1. gaseous XeF4, name: xenon tetrafluoride: ωB97X-D3(BJ) Xe-F distance (center to ligand) 1.934 Å, smallest F-Xe-F angle 90 degrees, largest F-Xe-F angle 180 degrees